Computed values

- LaOsGe$_3$ (I4mm, no. 107): r²SCAN V/N 20.2 A^3/atom
- MgCu2-type YFe$_2$: r²SCAN net magnetic moment μ 1.23 Bohr magnetons per atom; vs experiment: saturation moment per atom = 0.967 μB (cubic, magnetization)
- Ge(NH$_3$)Br$_2$ (Cm, no. 8): HSE calculated minimum vertical gap between the valence and conduction bands 3.91 eV
- Zr$_2$B (P$\bar{3}$m1, no. 164): GGA-PBEsol formation enthalpy -0.50 eV/atom
- PrPd2Si2 (I4/mmm): r²SCAN e-ph-limited resistivity at 300 K, minimised over current direction 8.90 μΩ cm
- TlGeI$_2$Cl (Cmc2$_1$, no. 36): r2SCAN with spin-orbit coupling VBM spin splitting (r2SCAN) 38 meV, r2SCAN spin splitting at the conduction band minimum 8 meV, r²SCAN conduction-band-edge Rashba constant 0.29 eV Å, fraction of the CBM spin texture along a single axis (r2SCAN) 61 %, r2SCAN overall share of conduction-band-edge spins along a single axis 54 %
- SrMg$_2$As$_2$ (I4/mmm, no. 139): r²SCAN crystallographic density D$_x$ 3.89 g cm⁻³, energy relative to competing phases 136 meV atom⁻¹, energy of cohesion 3.22 eV/atom
- Zr$_2$NiP$_2$ (P6$_3$/mmc, no. 194): r²SCAN net magnetic moment μ 0.00 Bohr magnetons per atom